1. Y-Au-Zn-Al compound Y2Au3ZnAl4 (space group #115): r2SCAN meta-GGA NN Au–Al separation 2.46 angstrom, NN Zn–Al separation 2.56 angstrom, NN Y–Al separation 3.23 angstrom
2. Zr-Zn-Al compound ZrZnAl (space group #194): r2SCAN meta-GGA CIELAB lightness 74, CIE 1976 a* coordinate 1, CIELAB b* 5, CIELAB chroma C* 6
3. La-Au-Zn compound LaAu3Zn4 (space group #123): r2SCAN meta-GGA abs(CQ) for Zn 5.30 MHz, highest Zn NQR frequency 1.40 MHz
4. cesium actinium fluoride (Cs2AcF6) (space group #189): r2SCAN meta-GGA E_f -3.29 eV/atom